HSE06 on r²SCAN geometries gives an O atom (bonded to 1 In and 2 Ga; 3.06 Å from the defect) at an O vacancy (charge 0; the missing O was bonded to 1 In and 2 Ga; nearest metals Ga at 1.5 Å, Ga at 1.7 Å, In at 2.2 Å, Ga at 3.5 Å and Ga at 3.6 Å) in amorphous In-Ga-O with In:Ga = 1:5 (remark: such values missed their lab check; a learned potential made the glass) an electric quadrupole coupling constant C_Q of the O-17 nucleus of 5.63 MHz. PBEsol on HSE06 geometries predicts that C incorporated on the O sublattice paired with W incorporated on the Hf sublattice in baddeleyite-type HfO2 (charge -2, spin 1, on the O site with 4 Hf at a mean 2.20 Å, about C1 symmetry, nucleus: W with 1 C at 2.04 Å and 6 O at 2.07 to 2.23 Å, part of the defect and with the most spin) (remark: transition-metal guests' couplings missed their lab check; much of the isotropic part may be the PAW potential's error; the PAW potential made test molecules' isotropic parts too large; the orbital term is left out, and may be large; the isotropic part lacks core polarization) has a ¹⁸³W Fermi contact coupling a_iso of -92.2 MHz. DD-r²SCAN + one-dimensional multiphonon theory with HSE06 coupling gives Zr incorporated on the Si sublattice paired with Zr incorporated on the Si sublattice in quartz (SiO2) (P3221, #154) (net magnetization 0 μB (q = 0), 1 μB (q = -1), metastable geometry for q = -1) (remark: the same atoms are lower as another defect; the pair isn't bound at some charges; one vibration describes it poorly; such values missed their lab check badly, and real capture can be far faster) a direct MPE electron capture cross section at 300 K (initial charge 0) of 4.6e-14 cm². r²SCAN gives an O atom (bonded to 3 In and 1 Zn; 3.13 Å from the defect) at an O vacancy with one H 3.3 Å away (charge -1; as H on metal; the missing O was bonded to 2 Ga and 1 Zn; the metals nearest to the vacant site are In at 1.5 Å, Ga at 1.8 Å, Zn at 2.1 Å, In at 3.2 Å and Ga at 3.3 Å) in amorphous indium gallium zinc oxide with an atomic ratio of In:Ga:Zn = 1:2:1 (remark: not checked against measurements; a learned potential made the glass; metals trap two of the electrons, and in HSE06 such forms are almost never as stable as charge +1; without the cell's charged background, about 0.2 eV higher per unit of positive charge; with the core hole its sign may differ) an O 1s binding energy shift without final-state effects, relative to the O average in the defect-free film of -0.37 eV and an initial-state ΔBE(O 1s) vs. the same atom without the defect of -0.24 eV. r²SCAN gives a vacancy of O next to interstitial H in HfSiO4 (I41/amd) (charge +1) (remark: the H fills the vacancy) an O Bader charge (mean of 2 atoms, 4.3 Å from defect centre) of -1.47 e. r²SCAN predicts that an H atom (of a hydroxyl; nearest O at 1.089 and 1.32 Å; its O has Ga at 1.82 Å (which has 4 O), Ga at 1.85 Å (4 O)) at an O vacancy with two H 2.7 and 4.2 Å away (charge +2; as one H on metal and a hydroxyl; the missing O was bonded to 3 Ga; the metals nearest to the vacant site are Ga at 2.0 Å, Ga at 2.1 Å, Ga at 2.4 Å, Ga at 2.8 Å and Ga at 3.4 Å) in amorphous Ga-Zn-O with Ga:Zn = 5:1 (remark: such values missed their lab check, which had only other elements; a learned potential made the glass) has a ²H NMR quadrupolar coupling parameter C_Q of 0.075 MHz and an asymmetry parameter η of the electric field gradient tensor of 0.33. r²SCAN+rVV10 predicts that the reaction O-H* + InMe2(dmp) → O-InMe(dmp)* + CH4 (first ligand exchange; dmp = 3-dimethylaminopropyl) on amorphous InGaZnO4 with a surface OH density of 6.9 nm⁻² (simulation cell of area 1.16 nm²) (remark: one patch of a glass that a learned potential made; charges from the smooth valence density) has a transition-state Bader charge of the reacting hydrogen atom of 0.47 e, a transition-state Bader charge of the reacting indium atom of 1.40 e and a transition-state Bader charge of the reacting carbon atom of -0.39 e. r²SCAN on HSE06 geometries predicts that Ca incorporated on the Ga sublattice paired with Mn incorporated on the Ga sublattice in wurtzite GaN (P63mc, #186) (charge 0, spin 3/2, about Cs symmetry, nucleus: Ga with 4 N at 1.93 to 1.95 Å, 3.23 Å from the atom with the most spin, mean of 2 alike) (remark: the isotropic part lacks core polarization; in a test radical the isotropic part was over 25% off the all-electron value) has an A_iso(⁶⁹Ga) of 23.8 MHz and a b(⁶⁹Ga) (axial hf term, A∥ = a + 2b) of 1.85 MHz. r²SCAN with a full core hole gives an O atom (neighbours Zn at 1.88 Å (which has 4 O), Zn at 1.94 Å (4 O), Zn at 2.02 Å (4 O), In at 2.15 Å (6 O)) in amorphous In-Zn-O with In:Zn = 1:5 (defect-free, melt-quenched sample 4, broadened by 1 eV, energy scale aligned to the experimental peak of ZnO) (remark: such values missed their lab check; a learned potential made the glass) an E_onset (O K-edge, σ = 0.25 Mb) of 532.29 eV, an O K-edge XAS centroid (528–548 eV) of 538.74 eV, an energy position of peak 1 of 2 in the O K-edge X-ray absorption near-edge structure of 535.2 eV and an energy of the 2nd of 2 peaks in the O K-edge XANES of 537.8 eV. r²SCAN predicts that Er incorporated on the Zr sublattice in ordered Hf0.5Zr0.5O2 (P21, #4) (alloy with ordered site occupancies) has a Bader charge on Er for defect charge state q = +1 of 2.22 e and a Bader charge on Er for defect charge state q = -1 of 2.21 e. r²SCAN+rVV10 predicts that the reaction SiH2(NHtBu)2 → SiH2(NHtBu)* + NHtBu* (dissociative adsorption) on bare α-Al2O3(0001) (simulation cell of area 1.37 nm²) (remark: not checked against measurements; other bonds change too) has a reaction energy ΔE_r with respect to the isolated reactants of -3.53 eV. r²SCAN on HSE06 geometries predicts that Sc incorporated on the Al sublattice paired with the N self-interstitial in 2H-AlN (charge +2, spin 1/2, about Cs symmetry, nucleus: N with 3 Al at 1.86 to 1.91 Å and 1 Sc at 2.02 Å, 2.8 Å from the atom with the most spin, mean of 2 alike) has a ¹⁴N nuclear quadrupole coupling constant of -1.01 MHz and a net unpaired spin inside the atomic Voronoi polyhedron of 0.018 electrons. r²SCAN ΔSCF on r²SCAN+rVV10 geometries predicts that an O atom (bonded to H and C) of intact adsorbed acetic acid on symmetrically dimerized bare diamond(100)(2×1) surface (surface coverage 0.99 nm⁻²) (remark: not checked against measurements; a lower magnetic state wasn't used; at best metastable, as a reacted form is lower) has a ΔBE(O 1s) vs. O bonded to H and C in AcOH(g) of -2.45 eV, an initial-state part of the O 1s BE shift, referenced to O bonded to H and C in gaseous AcOH of -0.44 eV and a core-hole screening contribution to the O 1s binding-energy shift relative to O bonded to H and C in gaseous AcOH of -2.01 eV. PBEsol ΔSCF on r²SCAN+rVV10 geometries gives a C atom (in C2H6Al; bonded to 3 H and Al, and to Pd of the surface) of the adsorbed product of the step AlMe3 → AlMe2* + Me* on bare Pd(111) (coverage 0.95 per nm²) (remark: its lab check passed, but had no case like this; the product may have lower forms) an E_B(C 1s) (E_F = 0, calibrated to one experimental line) of 283.46 eV. BEEF-vdW on rev-vdW-DF2 geometries predicts that an ordered monolayer of the thiol C4H10S (R-SH → RS* + H*, R = butyl, H* on a surface anion) on clean h-La2O3(0001) surface (remark: this kind of calculation missed its lab check; at one density or more, includes a rearrangement of the surface) has a packing density with the lowest energy per molecule among 2.99, 3.74 and 4.99 of 3.74 molecules/nm². r²SCAN ΔSCF on HSE06 geometries gives an O atom (bonded to 1 H at 0.96 Å and 2 Al at 1.76 to 1.98 Å; bonded to the added H; 1.3 Å into the amorphous Al2O3 from the interface) at interstitial H (charge +1; 0.3 Å into the amorphous Al2O3 from the interface) in a stack of Al2O3 on arsenic-terminated (001) In0.5Ga0.5As (remark: atoms' shifts narrowly missed their lab check; one small model of the interface; the alloy is an ordered stand-in; includes a wider rearrangement of the stack) a ΔBE(O 1s) vs. the interior mean of defect-free amorphous Al2O3 of 1.34 eV.